Computed values

r2SCAN with semicore states gives an In atom (bonded to 6 O at 2.08 to 2.29 Å) in amorphous In-Ga-Zn oxide (In:Ga:Zn = 2:3:1) (defect-free, quenched sample 1) (remark: such values missed their lab check, which had only other elements; a learned potential made the glass) an indium-115 quadrupolar coupling C_Q of -250 MHz. r²SCAN predicts that an In atom (bonded to 5 O; 3.78 Å from the defect) at interstitial H (charge +1; as a hydroxyl; nearest metals Zn at 2.5 Å, Zn at 2.6 Å, Zn at 2.6 Å, Zn at 2.7 Å and Zn at 2.7 Å) in amorphous oxide of In and Zn in the atomic ratio 1:1 (remark: such values missed their lab check, which had only other elements; a learned potential made the glass; the structure isn't a minimum in HSE06; includes a lasting rearrangement of the glass) has an indium-115 quadrupolar coupling C_Q of -251 MHz and an asymmetry parameter of the nuclear quadrupole interaction of 0.19.